First-principles data

## Hf4TaN4H (I4/m), (100) surface
PBEsol results
surface energy per unit area: 2.30 J/m2

## Ba6PdCu (P-31c), (0001) surface
r²SCAN results
surface energy per unit area: 0.41 J/m2

## Na15Mg4Al7Sn4O30 (C2), (111) surface
r²SCAN results
remark: may be polar
surface energy per unit area: 1.42 J/m2

## Sr3P2O (P4/mbm), (310) surface
r²SCAN+rVV10 results
surface energy per unit area: 0.99 J/m2

## TbY3Au2As4 (P63/mmc), (10-12) surface
r²SCAN results
surface energy per unit area: 1.18 J/m2

## PbO (P4/nmm), (001) surface
r²SCAN results
surface energy per unit area: 0.07 J/m2

## Be3Ni (I4/mmm), (112)-oriented surface, NM calculation
r²SCAN results
surface energy per unit area: 2.29 J/m2

## Nb38WO40 (P4), (120) surface
r²SCAN results
surface energy per unit area: 1.66 J/m2

## SnMgP2 (I-42d), (100)-oriented surface
r²SCAN+rVV10 results
surface energy per unit area: 0.97 J/m2

## Zn4CuBa4Cs2Ge4Si25 (P1), (100)-oriented surface
r²SCAN results
surface energy per unit area: 0.86 J/m2

## rocksalt LaO (Fm-3m), (311)-oriented surface
r²SCAN results
surface energy per unit area: 1.04 J/m2

## Ni16Nb6Ge3As4 (R-3m), (0001)-oriented surface, NM calculation
r²SCAN results
surface energy per unit area: 1.85 J/m2

## Ni2LaAs2 (Imm2), (701)-oriented surface, NM calculation
r²SCAN results
surface energy per unit area: 1.04 J/m2

## ordered CuGaSe0.5S1.5 (C2), (101)-oriented surface
r²SCAN results
surface energy per unit area: 0.56 J/m2

## Mn3B (Cmcm), (130)-oriented surface
r²SCAN results
surface energy per unit area: 2.19 J/m2

## TiSc2O5 (P21/m), (10-2)-oriented surface
r²SCAN results
surface energy per unit area: 1.00 J/m2

## Nb6Mg3O11 (P-3m1), (02-21)-oriented surface
r²SCAN results
remark: may be polar
surface energy per unit area: 1.90 J/m2

## CrCa3N3 (Cmcm), (100)-oriented surface
r²SCAN results
surface energy per unit area: 1.23 J/m2

## In14Ge6SeS28 (P-1), (011)-oriented surface
r²SCAN results
surface energy per unit area: 0.21 J/m2

## In2(CN2)3 (C2/m), (13-1) surface
r²SCAN+rVV10 results
surface energy per unit area: 0.55 J/m2

## Ge2Si (I4/mmm), (100)-oriented surface
r²SCAN results
surface energy per unit area: 0.90 J/m2

## CaSc7V7O28(SO4) (Fmm2), (110) surface
r²SCAN results
surface energy per unit area: 0.79 J/m2

## ZnUO4 (P2/c), (101) surface
r²SCAN results
surface energy per unit area: 0.57 J/m2

## Co4SnS8 (F-43m), (210) surface, no spin
r²SCAN results
surface energy per unit area: 0.54 J/m2

## ZnAg3 (P63/mmc), (20-21)-oriented surface
r²SCAN results
surface energy per unit area: 1.00 J/m2

## Mo5PtLi12O24 (P1), (10-1)-oriented surface
r²SCAN results
remark: may be polar
surface energy per unit area: 0.44 J/m2

## Rh2Ru2SrCsAs4 (P-4m2), (001)-oriented surface, alternate slab termination
r²SCAN results
surface energy per unit area: 0.58 J/m2

## Ga5Ho3 (Cmcm), (113)-oriented surface
r²SCAN results
surface energy per unit area: 1.30 J/m2

## Co2O3 (C2/m), (40-1) surface
r²SCAN+U results
surface energy per unit area: 1.19 J/m2

## LiZnBeAlS4 (Pc), (011) surface
r²SCAN results
surface energy per unit area: 0.42 J/m2

## Hf2Al2CuN5 (R-3m), (0001)-oriented surface
r²SCAN results
remark: may be polar
surface energy per unit area: 2.35 J/m2

## ScHf2Ti6N9 (P-31m), (11-22) surface
r²SCAN results
surface energy per unit area: 1.51 J/m2